Task: estimate the r2SCAN+rVV10 result for a polar Pca2_1 Hf0.5Zr0.5O2(111) slab between the (0001) faces of two ruthenium electrodes shorted together (6 cation planes thick, ordered alloy, hcp Ru strained to fit the film, abrupt single-domain model, polarization counted from cubic fluorite, with 1/2 O added for each outermost cation at its top interface, polarized toward the top interface) (remark: not checked against measurements).
Answer: E⊥ in the film (normal to the film plane, negative if opposing P) 3.7 MV/cm

Q: What does RPBE on r2SCAN+rVV10 geometries give for a tetragonal P4mm BaTiO3(001) ferroelectric capacitor with Al(001) electrodes under short-circuit boundary conditions (16 cation planes thick, ending in TiO2 below and BaO above, fcc Al strained to fit the film, abrupt single-domain model, polarized away from the top interface) (remark: not checked against measurements; an electrode reconstructed; carriers spilled into the film in r2SCAN+rVV10, so barriers and fields reflect a pinned band edge, not the interface)?
A: The E⊥ in the film (normal to the film plane, negative if opposing P) is 0.9 MV/cm.

Task: estimate the RPBE on r2SCAN+rVV10 geometries result for a (001)-oriented ferroelectric KNbO3 film (P4mm) sandwiched between short-circuited TiC(001) electrodes (16 cation planes thick, ending in NbO2 below and KO above, rock-salt TiC strained to fit the film, abrupt single-domain model, polarized toward the top interface) (remark: not checked against measurements; the electrode is strained by up to 8.1%; sensitive to the k-mesh; carriers spilled into the film in r2SCAN+rVV10, so barriers and fields reflect a pinned band edge, not the interface).
Answer: E⊥ in the film (normal to the film plane, negative if opposing P) -1.9 MV/cm

Task: estimate the LDA on r2SCAN+rVV10 geometries result for a shorted capacitor of tetragonal (P4mm) PbZr0.5Ti0.5O3 (001) between SrO-ended SrMoO3(001) electrodes (17 cation planes thick, ending in (Zr,Ti)O2, ordered alloy, cubic perovskite SrMoO3 strained to fit the film, abrupt single-domain model) (remark: not checked against measurements; carriers spilled into the film in r2SCAN+rVV10, so barriers and fields reflect a pinned band edge, not the interface).
Answer: E⊥ in the film (normal to the film plane, negative if opposing P) -4.6 MV/cm

Task: estimate the r2SCAN+rVV10 result for FE Hf0.5Zr0.5O2(111) (Pca2_1) between (111)-oriented chromium plates with no voltage across them (6 cation planes thick, ordered alloy, bcc Cr strained to fit the film, abrupt single-domain model, polarization counted from cubic fluorite) (remark: not checked against measurements; the electrode is strained by up to 6.0%; sensitive to spin).
Answer: E⊥ in the film (normal to the film plane, negative if opposing P) 2.8 MV/cm

Task: estimate the LDA on r2SCAN+rVV10 geometries result for a shorted capacitor of polar (Pca21) Hf0.5Zr0.5O2 (001) between W(110) electrodes (8 cation planes thick, ordered alloy, bcc W strained to fit the film, abrupt single-domain model, polarization counted from cubic fluorite, with 1/2 O added and 1/2 H added for each outermost cation at its top interface, polarized toward the top interface) (remark: not checked against measurements).
Answer: E⊥ in the film (normal to the film plane, negative if opposing P) 0.5 MV/cm

Q: What does LDA on r2SCAN+rVV10 geometries give for a short-circuited WN(0001)/Hf0.5Zr0.5O2(001)/WN(0001) capacitor with a polar Pca2_1 film and W-terminated electrodes (8 cation planes thick, ordered alloy, NiAs-type WN strained to fit the film, abrupt single-domain model, polarization counted from cubic fluorite) (remark: not checked against measurements; the electrode is strained by up to 7.2%)?
A: The E⊥ in the film (normal to the film plane, negative if opposing P) is -0.4 MV/cm.

Task: estimate the TASK on r2SCAN+rVV10 geometries result for a wurtzite-phase Al0.67Sc0.33N(0001) layer between two platinum (111) contacts held at the same potential (10 cation planes thick, ordered alloy with zigzag chains of the rarer cation, fcc Pt strained to fit the film, abrupt single-domain model) (remark: not checked against measurements).
Answer: E⊥ in the film (normal to the film plane, negative if opposing P) 1.5 MV/cm